{"compound": "C16H14IN3S2", "space_group": "P1, #1", "method": "r2SCAN+D3(BJ)", "electron effective mass [m_0]": 3.76}
{"compound": "AgCd2GaS4", "space_group": "Pmn21", "system": "-1.2% uniaxial strain along [001]", "method": "PBEsol+D3(BJ)", "electron effective mass [m_0]": 0.13}
{"compound": "BaSrHfS4", "space_group": "Cmmm", "method": "HSE06", "remark": "doubtful", "electron effective mass [m_0]": 0.27}
{"compound": "Al3N7Y4", "space_group": "R3m, #160", "method": "r2SCAN", "electron effective mass [m_0]": 0.34}
{"compound": "BrCl4InK4", "space_group": "Cm, #8", "system": "biaxially strained by -2.4% in the (001) plane", "method": "PBEsol", "remark": "doubtful", "electron effective mass [m_0]": 0.57}
{"compound": "C8H12", "space_group": "C2/c, #15", "method": "GLLB-SC", "electron effective mass [m_0]": 1.74}
{"compound": "N3Cl", "space_group": "Cmc21", "system": "at 1 GPa", "method": "HSE06+D3", "electron effective mass [m_0]": 1.38}
{"compound": "Al2HfN4Zn", "space_group": "I-42m, #121", "method": "LDA", "electron effective mass [m_0]": 0.48}